Cu₃Ti₄W [#123] by r²SCAN -> theoretical density 7.894 g/cm^3, mean nearest-neighbour (NN) spacing 2.677 angstrom, lattice parameter a 3.131 angstrom, unit cell dimension c 12.14 angstrom, average distance from the W site to its 8 nearest neighbors 2.691 angstrom
CaTiPt6 [P4/mmm] by r²SCAN -> theoretical density 16.40 g/cm^3, mean nearest-neighbour (NN) spacing 2.757 angstrom, lattice parameter a 3.995 angstrom, unit cell dimension c 7.983 angstrom, average distance from the Ca site to its 12 nearest neighbors 2.886 angstrom
CaLaPb₂Pd₂ [#164] by r²SCAN -> theoretical density 9.171 g/cm^3, mean nearest-neighbour (NN) spacing 2.974 angstrom, lattice parameter a 4.848 angstrom, unit cell dimension c 7.172 angstrom, average distance from the Pd site to its 3 nearest neighbors 2.799 angstrom
Ag₃C₄N₄NaS₄ [#1] by PBEsol -> theoretical density 3.308 g/cm^3, mean nearest-neighbour (NN) spacing 1.546 angstrom, lattice parameter a 6.148 angstrom, length of lattice vector b 6.242 angstrom, unit cell dimension c 7.883 angstrom, avg. 1NN shell distance (Na site) 2.302 angstrom
Cl₂CrF₂K [#123] by r²SCAN (remark: not the ground state) -> theoretical density 2.794 g/cm^3, mean nearest-neighbour (NN) spacing 2.274 angstrom, lattice parameter a 3.857 angstrom, unit cell dimension c 7.990 angstrom, average distance from the Cr site to its 4 nearest neighbors 1.929 angstrom
HgS₂TeZn₂ [#119] by PBEsol -> theoretical density 6.021 g/cm^3, mean nearest-neighbour (NN) spacing 2.437 angstrom, lattice parameter a 4.080 angstrom, unit cell dimension c 17.34 angstrom, average distance from the Zn site to its 4 nearest neighbors 2.480 angstrom
Au₇PtSc [#44] by r²SCAN -> theoretical density 17.14 g/cm^3, mean nearest-neighbour (NN) spacing 2.816 angstrom, lattice parameter a 4.206 angstrom, length of lattice vector b 8.620 angstrom, unit cell dimension c 8.650 angstrom, average distance from the Sc site to its 12 nearest neighbors 2.892 angstrom
CsKH2I4 [I422] by HSE06 -> theoretical density 3.485 g/cm^3, mean nearest-neighbour (NN) spacing 2.405 angstrom, lattice parameter a 8.275 angstrom, unit cell dimension c 9.487 angstrom, avg. 1NN shell distance (I site) 1.906 angstrom
Ga₂La₃Li₂ [#12] by r²SCAN -> theoretical density 5.192 g/cm^3, mean nearest-neighbour (NN) spacing 2.912 angstrom, lattice parameter a 11.29 angstrom, length of lattice vector b 4.852 angstrom, unit cell dimension c 6.708 angstrom, lattice parameter β (conventional cell) 97.20 °
Ga3InAlN5 [R3m] by r²SCAN -> theoretical density 7.119 g/cm^3, mean nearest-neighbour (NN) spacing 2.118 angstrom, lattice parameter a 3.022 angstrom, unit cell dimension c 37.24 angstrom, average distance from the Ga site to its 6 nearest neighbors 2.124 angstrom
Br₄H₂LuSc [#174] by HSE06+D3 -> theoretical density 5.410 g/cm^3, mean nearest-neighbour (NN) spacing 2.426 angstrom, lattice parameter a 6.343 angstrom, unit cell dimension c 14.31 angstrom
W [Fd-3m], +1.5% biaxial strain in the (001) plane by r²SCAN -> theoretical density 18.29 g/cm^3, mean nearest-neighbour (NN) spacing 2.727 angstrom, minimum distance from W to its nearest neighbors 2.590 angstrom, longest W–X distance (X = first-shell neighbor) 3.193 angstrom, lattice strain perpendicular to the (001) planes -2.427 % [experiment: unstrained W (cubic, Im-3m): density = 19.3 g/cm³]
AsHf₆P₂ [#189] by r²SCAN -> theoretical density 12.21 g/cm^3, mean nearest-neighbour (NN) spacing 2.713 angstrom, lattice parameter a 7.120 angstrom, unit cell dimension c 3.742 angstrom, average distance from the P site to its 9 nearest neighbors 2.790 angstrom
Cd₄SSeTe₂ [#42] by PBEsol -> theoretical density 5.613 g/cm^3, mean nearest-neighbour (NN) spacing 2.629 angstrom
ScTaBi [I4/mmm] by r²SCAN -> theoretical density 10.85 g/cm^3, mean nearest-neighbour (NN) spacing 2.947 angstrom, lattice parameter a 4.155 angstrom, unit cell dimension c 15.41 angstrom, average distance from the Ta site to its 12 nearest neighbors 3.070 angstrom
Mo₈Ru [#139] by r²SCAN -> theoretical density 10.37 g/cm^3, mean nearest-neighbour (NN) spacing 2.699 angstrom, lattice parameter a 9.407 angstrom, unit cell dimension c 3.145 angstrom, average distance from the Ru site to its 8 nearest neighbors 2.737 angstrom
Cu2PbSe2Te [Imm2] by r²SCAN -> theoretical density 6.605 g/cm^3, mean nearest-neighbour (NN) spacing 2.481 angstrom, lattice parameter a 4.146 angstrom, length of lattice vector b 12.72 angstrom, unit cell dimension c 5.909 angstrom, average distance from the Pb site to its 4 nearest neighbors 2.869 angstrom
As₂NiSrTi [#22] by r²SCAN -> theoretical density 5.571 g/cm^3, mean nearest-neighbour (NN) spacing 2.608 angstrom, lattice parameter a 5.593 angstrom, length of lattice vector b 12.82 angstrom, unit cell dimension c 17.17 angstrom
WMo15 [Pm-3m] by r²SCAN -> theoretical density 10.77 g/cm^3, mean nearest-neighbour (NN) spacing 2.728 angstrom, lattice parameter a 6.302 angstrom, average distance from the W site to its 8 nearest neighbors 2.731 angstrom
CuGaNiTi [#216] by r²SCAN -> theoretical density 7.773 g/cm^3, mean nearest-neighbour (NN) spacing 2.553 angstrom, lattice parameter a 5.896 angstrom, average distance from the Cu site to its 8 nearest neighbors 2.553 angstrom
CuInNi₄ [#187] by PBEsol -> theoretical density 9.391 g/cm^3, mean nearest-neighbour (NN) spacing 2.375 angstrom, lattice parameter a 4.136 angstrom, unit cell dimension c 4.931 angstrom, average distance from the Cu site to its 11 nearest neighbors 2.551 angstrom
GeIr₄La₂Sn₃ [#115] by r²SCAN -> theoretical density 11.53 g/cm^3, mean nearest-neighbour (NN) spacing 2.766 angstrom, lattice parameter a 4.458 angstrom, unit cell dimension c 10.70 angstrom, avg. 1NN shell distance (Sn site) 2.623 angstrom
rutile O₂Ru by PBEsol -> theoretical density 7.160 g/cm^3, mean nearest-neighbour (NN) spacing 1.934 angstrom, lattice parameter a 4.466 angstrom, unit cell dimension c 3.094 angstrom, average distance from the Ru site to its 6 nearest neighbors 1.960 angstrom [experiment: density = 7 g/cm³, a = 4.51, c = 3.11 Å (tetragonal)]
PS₂ [#102] by r2SCAN+D3(BJ) -> theoretical density 1.804 g/cm^3, mean nearest-neighbour (NN) spacing 2.057 angstrom, lattice parameter a 13.25 angstrom, unit cell dimension c 3.986 angstrom, average distance from the P site to its 2 nearest neighbors 2.056 angstrom
As₃B₆InSb₄ [#160] by r²SCAN -> theoretical density 5.702 g/cm^3, mean nearest-neighbour (NN) spacing 2.201 angstrom, lattice parameter a 3.517 angstrom, unit cell dimension c 72.72 angstrom, average distance from the B site to its 4 nearest neighbors 2.178 angstrom
AlNb₈ [#139] by r²SCAN -> theoretical density 7.985 g/cm^3, mean nearest-neighbour (NN) spacing 2.829 angstrom, lattice parameter a 9.765 angstrom, unit cell dimension c 3.360 angstrom, average distance from the Al site to its 8 nearest neighbors 2.831 angstrom
TaMoW4 [C2/m] by r²SCAN -> theoretical density 17.28 g/cm^3, mean nearest-neighbour (NN) spacing 2.745 angstrom, lattice parameter a 10.09 angstrom, length of lattice vector b 3.189 angstrom, unit cell dimension c 6.374 angstrom, lattice parameter β (conventional cell) 108.4 °
TaTi7N4 [P3m1] by r²SCAN -> theoretical density 6.349 g/cm^3, mean nearest-neighbour (NN) spacing 2.098 angstrom, lattice parameter a 3.002 angstrom, unit cell dimension c 19.17 angstrom, average distance from the Ti site to its 3 nearest neighbors 2.092 angstrom
In2NP [P3m1], P3m1 order with 38% unlike pairs by r²SCAN -> theoretical density 5.599 g/cm^3, mean nearest-neighbour (NN) spacing 2.285 angstrom, lattice parameter a 3.848 angstrom, unit cell dimension c 25.40 angstrom
Cd₃Mg₂Se₄Te [#44] by r²SCAN -> theoretical density 4.760 g/cm^3, mean nearest-neighbour (NN) spacing 2.628 angstrom, lattice parameter a 4.350 angstrom, length of lattice vector b 21.76 angstrom, unit cell dimension c 6.113 angstrom, average distance from the Mg site to its 4 nearest neighbors 2.592 angstrom
AgCu₂Se₄Ti [#121] by r²SCAN -> theoretical density 5.436 g/cm^3, mean nearest-neighbour (NN) spacing 2.435 angstrom, lattice parameter a 5.678 angstrom, unit cell dimension c 11.35 angstrom, average distance from the Ti site to its 4 nearest neighbors 2.410 angstrom
Nb5Al2C2N [R-3m] by r²SCAN -> theoretical density 6.765 g/cm^3, mean nearest-neighbour (NN) spacing 2.321 angstrom, lattice parameter a 3.069 angstrom, unit cell dimension c 50.26 angstrom, avg. 1NN shell distance (Nb site) 2.200 angstrom